When rhombohedral Hf2RuTi2 [No. 166] is calculated with MACE-MPA-0 (machine-learned potential), the second-order elastic constant C44 is 51.50 GPa, the ν_VRH is 0.344, the polycrystalline longitudinal sound velocity is 4.360 km s⁻¹, the transverse sound velocity vt of the polycrystalline aggregate is 2.124 km s⁻¹ and the Debye temperature derived from elastic moduli is 271.4 K. When tetragonal GaTiZr2 [No. 123] is calculated with SevenNet-l3i5 (machine-learned potential), the second-order elastic constant C44 is 20.11 GPa, the ν_VRH is 0.433, the polycrystalline longitudinal sound velocity is 4.444 km s⁻¹, the transverse sound velocity vt of the polycrystalline aggregate is 1.528 km s⁻¹ and the Debye temperature derived from elastic moduli is 192.3 K.